Simulation summary

tetragonal TaWGe (P4/nmm) (on the lattice of TaVGe) was studied in r²SCAN, where its ρ × λ parallel to the c axis equals 24.26 10⁻¹⁶ Ω m².